{"formula": "CuPd", "sg": "Pm-3m", "case": "in tension along [111], other stresses relaxed", "xc": "r²SCAN", "remark": "not checked against measurements; approximate; only a few wavevectors were tested", "soft-phonon-limited theoretical strength (true stress) [GPa]": 12.4, "tensile engineering strain at first instability [%]": 7.8}
{"formula": "tetragonal AlTi", "sg": "P4/mmm", "case": "L10 structure, in shear on (111) along [11-2], other stresses relaxed", "xc": "r²SCAN", "remark": "not checked against measurements; run without spin, though a magnetic state lies lower at the highest stress; approximate; only a few wavevectors were tested", "soft-phonon-limited theoretical strength (true stress) [GPa]": 4.92, "engineering shear strain at the onset of instability [%]": 13.4}
{"formula": "tetragonal Al3Nb", "sg": "I4/mmm", "case": "D022 structure, in shear on (110) along [1-10], other stresses relaxed", "xc": "r²SCAN", "remark": "not checked against measurements; approximate; only a few wavevectors were tested", "soft-phonon-limited theoretical strength (true stress) [GPa]": 12.4, "engineering shear strain at the onset of instability [%]": 18.1}